Calculated properties

clean InAs(001)-β2(2×4), reaction InCH3(g) → InCH3* (adsorption of a growth species), periodic surface cell, 2.96 nm² | rev-vdW-DF2//r2SCAN+rVV10 (remark: not checked against measurements) | adsorption energy E_ads (negative if bound) -1.51 eV
atomic S on the Al/Rh-terminated RhAl(110) surface, 1.3 S atoms/nm², most stable site | r2SCAN+rVV10 on rescaled rev-vdW-DF2 geometries (remark: the same calculation in rev-vdW-DF2 missed its lab check on pure metals) | sulfur chemisorption energy (gas reference: H2S minus H2, exothermic negative) -1.56 eV
clean GaAs(001)-c(4×4)β, reaction Sb2(g) → Sb2* (adsorption of a growth species), 1.28 nm² cell | RPBE//r2SCAN+rVV10 (remark: not checked against measurements; a bond of the slab itself opens; includes a rearrangement of the surface) | adsorption energy E_ads (negative if bound) -0.82 eV
H-covered GaN(000-1) surface, reaction InCH3(g) → InCH3* (adsorption of a growth species), θ_H = 0.75 ML, cell area 1.05 nm² | r2SCAN+rVV10 (remark: not checked against measurements) | adsorption energy E_ads (negative if bound) -1.29 eV
atomic Cl on the Si/Ti-terminated Ti5Si3(0001) surface, 2.1 Cl atoms/nm², most stable site | BEEF-vdW on rescaled rev-vdW-DF2 geometries (remark: the same calculation in rev-vdW-DF2 missed its lab check on pure metals) | Cl adsorption energy, reference gaseous HCl minus one-half H2, negative = exothermic -2.61 eV
atomic Cl on the Si-terminated hexagonal MoSi2(10-11) surface, 1.4 Cl atoms/nm², most stable site | RPBE on rescaled rev-vdW-DF2 geometries (remark: the same calculation in rev-vdW-DF2 missed its lab check on pure metals) | Cl adsorption energy, reference gaseous HCl minus one-half H2, negative = exothermic -0.81 eV
one O2 molecule on free-standing monolayer 1H-MoS2 with one Mo vacancy | r2SCAN+rVV10 (remark: r2SCAN+rVV10 missed its lab check on the few such cases measured; the molecule can also react with the sheet) | adsorption energy E_ads in the physisorbed state (negative when bound) -0.109 eV
boron atom adsorbed on the Sc termination of ScSi(010), cell axes with c < a < b, B density 1.7 nm⁻², most stable configuration | RPBE on rescaled rev-vdW-DF2 geometries (remark: the same calculation in rev-vdW-DF2 missed its lab check on pure metals) | binding energy of B to the surface with respect to gaseous BH3 minus 3/2 H2 (negative when exothermic) 0.77 eV
N adsorbed on Cu(110), 1.8 N/nm², most stable site | RPBE on rescaled rev-vdW-DF2 geometries (remark: the same calculation in rev-vdW-DF2 missed its lab check on pure metals) | binding energy of N to the surface with respect to gaseous NH3 minus 3/2 H2 (negative when exothermic) 2.23 eV